First-principles data

According to LAK on r2SCAN geometries, an In atom (bonded to 6 O; 3.45 Å from the defect) at interstitial H (charge -1; as H on metal; nearest metals Ga at 1.5 Å, Ga at 2.8 Å, Ga at 3.1 Å, Ga at 3.3 Å and In at 3.4 Å) in amorphous In-Ga-O with In:Ga = 1:5 (remark: such values missed their lab check, which had only other elements; a learned potential made the glass; usually not the lowest form at this charge) has a C_Q (e²qQ/h) of ¹¹⁵In of -214 MHz.
According to HSE06 on r2SCAN geometries, an In atom (bonded to 6 O; 3.84 Å from the defect) at an O vacancy holding two H (charge 0; as two H on metals; the missing O was bonded to 2 In and 1 Ga; nearest metals In at 2.0 Å, Ga at 2.0 Å, In at 2.9 Å, Ga at 3.6 Å and Ga at 3.9 Å) in InGaZnO₄ in the amorphous state (remark: such values missed their lab check, which had only other elements; a learned potential made the glass; includes a lasting rearrangement of the glass) has a C_Q (e²qQ/h) of ¹¹⁵In of 293 MHz.